Calculated properties

formula  symmetry  method  result
hexagonal K₃Fe₂H₉  P6₃/mmc  r2SCAN  mean net atomic charge of K from Bader analysis 0.82 e; mean net atomic charge of Fe from Bader analysis 0.70 e; mean net atomic charge of H from Bader analysis -0.43 e
tetragonal CaLa₂CoSn  P4/mmm  r2SCAN  mean net atomic charge of Ca from Bader analysis 1.29 e; mean net atomic charge of La from Bader analysis 1.04 e; mean net atomic charge of Co from Bader analysis -1.38 e; mean net atomic charge of Sn from Bader analysis -1.99 e
orthorhombic Nb₂Ru₂Zn  Cmcm  r2SCAN  mean net atomic charge of Nb from Bader analysis 0.92 e; mean net atomic charge of Ru from Bader analysis -0.95 e; mean net atomic charge of Zn from Bader analysis 0.05 e
Ag5Ga3  Immm  r2SCAN  mean net atomic charge of Ag from Bader analysis -0.10 e; mean net atomic charge of Ga from Bader analysis 0.17 e
hexagonal ZrMn₆Sn₄Ge₂  P6/mmm  r2SCAN  mean net atomic charge of Zr from Bader analysis 1.49 e; mean net atomic charge of Mn from Bader analysis 0.29 e; mean net atomic charge of Sn from Bader analysis -0.33 e; mean net atomic charge of Ge from Bader analysis -0.95 e
monoclinic MnPaNpO₆  P2₁/c  r²SCAN+U  mean net atomic charge of Mn from Bader analysis 1.55 e; mean net atomic charge of Pa from Bader analysis 2.99 e; mean net atomic charge of Np from Bader analysis 2.74 e; mean net atomic charge of O from Bader analysis -1.21 e
orthorhombic BaZnGa₂Ge  Imm2  r2SCAN  mean net atomic charge of Ba from Bader analysis 1.23 e; mean net atomic charge of Zn from Bader analysis -0.03 e; mean net atomic charge of Ga from Bader analysis -0.20 e; mean net atomic charge of Ge from Bader analysis -0.80 e
RbPdAsS4  I4/mcm  r²SCAN+rVV10  mean net atomic charge of Rb from Bader analysis 0.84 e; mean net atomic charge of Pd from Bader analysis 0.40 e; mean net atomic charge of As from Bader analysis 1.17 e; mean net atomic charge of S from Bader analysis -0.60 e